DFT results

hydroxylated α-cristobalite SiO2(101) with 4.9 single silanols per nm², reaction O-VO(OiPr)2* → O-VHO(OiPr)* + Me2C=O (β-hydride elimination; following O-H* + VO(OiPr)3 → O-VO(OiPr)2* + iPrOH; the grafted V is bonded to one O of the surface), surface supercell of 1.63 nm²; transition-state theory on rev-vdW-DF2//r2SCAN+rVV10 (remark: not checked against measurements; the products lie above the transition state); decadic logarithm of the kinetic constant for passing over the barrier, k in s⁻¹, at 100 °C: -11.9; decadic logarithm of the kinetic constant for passing over the barrier, k in s⁻¹, at 200 °C: -6.6; decadic logarithm of the kinetic constant for passing over the barrier, k in s⁻¹, at 300 °C: -3.2; decadic logarithm of the kinetic constant for passing over the barrier, k in s⁻¹, at 400 °C: -0.7